Calculated properties

crystal, case, functional, remark, result
"Si(100)-(2×1), with one NH2 and one H on each dimer, and every NH2 on the same side of the row", "etch step (*Si)2(*SiH)Si(NH2) + H2O(g) + H2O(g) → (*Si)2Si(NH2)(OH) + *SiH2 + H2O(g) (H2O breaking the Si-Si dimer bond, with a second H2O as the proton's relay), 1.18 nm² cell", HSE06-D3(BJ)//r2SCAN+rVV10, "its k-points omit Γ, so the gap may be too wide; the saddle may be that of another motion", calculated gap of the thin slab with its surface states (at the transition state) 1.76 eV
β-Si3N4(0001) with NH2 at 6.0 × 10¹⁴ cm⁻² and NH at 6.0 × 10¹⁴ cm⁻², "reaction N-H* + Y(MeCp)3 → N-Y(MeCp)2* + MeCpH (first ligand exchange), simulation cell of area 1.50 nm²", r2SCAN+rVV10, -, calculated gap of the thin slab with its surface states (before the step) 3.70 eV; calculated gap of the thin slab with its surface states (at the transition state) 2.44 eV
α-cristobalite SiO2(101) with 4.9 single silanols per nm², "etch step (*O)Si(CH3)3 + HF(g) + H2O(g) → *OH + H2O(g) + SiF(CH3)3(g) (HF breaking the last Si-O back bond, with H2O as the proton's relay), 1.63 nm² cell", r2SCAN+rVV10, -, "calculated gap of the thin slab with its surface states (before the step) 5.93 eV; calculated gap of the thin slab with its surface states (at the transition state) 4.65 eV; calculated gap of the thin slab with its surface states (after the step, with any gaseous product gone) 6.72 eV"
clean AlN(10-10) surface, "reaction CBr4(g) → CBr3* + Br* (dissociative adsorption; CBr3 goes to the Al atom and Br to the N atom) at two bonded surface atoms (bare Al and bare N), simulation cell of area 1.23 nm²", HSE06-D3(BJ)//r2SCAN+rVV10, "its k-points omit Γ, so the gap may be too wide", "calculated gap of the thin slab with its surface states (before the step) 4.17 eV; highest occupied level of the slab (before the step, relative to vacuum) -6.33 eV; lowest unoccupied level of the slab (before the step, relative to vacuum) -2.16 eV"
bare monoclinic HfO2(-111), "reaction Si2Cl6 → SiCl3* + SiCl3* (dissociative adsorption; SiCl3 = trichlorosilyl), simulation cell of area 1.31 nm²", HSE06-D3(BJ)//r2SCAN+rVV10, -, "calculated gap of the thin slab with its surface states (before the step) 5.62 eV; highest occupied level of the slab (before the step, relative to vacuum) -7.55 eV; lowest unoccupied level of the slab (before the step, relative to vacuum) -1.94 eV; calculated gap of the thin slab with its surface states (after the step, with any gaseous product gone) 1.15 eV; highest occupied level of the slab (after the step, with any gaseous product gone, relative to vacuum) -3.19 eV; lowest unoccupied level of the slab (after the step, with any gaseous product gone, relative to vacuum) -2.04 eV"
"Ge(100)-(2×1), with one H on each dimer atom", "etch step (*Ge)2(*GeH)Ge(NH2) + HCl(g) → (*Ge)2GeCl(NH2) + *GeH2 (HCl breaking the Ge-Ge dimer bond), 1.28 nm² cell", HSE06-D3(BJ)//r2SCAN+rVV10, "its k-points omit Γ, so the gap may be too wide", "calculated gap of the thin slab with its surface states (before the step) 1.75 eV; highest occupied level of the slab (before the step, relative to vacuum) -4.94 eV; lowest unoccupied level of the slab (before the step, relative to vacuum) -3.19 eV; calculated gap of the thin slab with its surface states (at the transition state) 1.77 eV; calculated gap of the thin slab with its surface states (with the products adsorbed) 1.86 eV"
"hydroxylated rutile SnO2(110), with 4.7 terminal OH and 4.7 bridging OH per nm²", "reaction O-Sn(OMe)3* + H2O → O-Sn(OH)(OMe)2* + MeOH (co-reactant's ligand exchange; following O-H* + Sn(OMe)4 → O-Sn(OMe)3* + MeOH; the grafted Sn is bonded to one O and one OH of the surface), simulation cell of area 1.29 nm²", HSE06-D3(BJ)//r2SCAN+rVV10, sensitive to the slab's thickness; the starting surface has a lower form, "calculated gap of the thin slab with its surface states (before the step) 2.20 eV; highest occupied level of the slab (before the step, relative to vacuum) -7.28 eV; lowest unoccupied level of the slab (before the step, relative to vacuum) -5.08 eV; calculated gap of the thin slab with its surface states (at the transition state) 2.11 eV; calculated gap of the thin slab with its surface states (after the step, with any gaseous product gone) 2.09 eV; highest occupied level of the slab (after the step, with any gaseous product gone, relative to vacuum) -7.25 eV"